Computed values

| Crystal | Space group | Theory | Remark | Energy of mixing from TiGeO4 and ZrGeO4 in the Cmmm structure [meV/atom] |
|---|---|---|---|---|
| orthorhombic ordered Zr0.5Ti0.5GeO4 | Immm | GGA-PBE | doubtful: it includes the strain energy of another functional's geometry | 5.792 |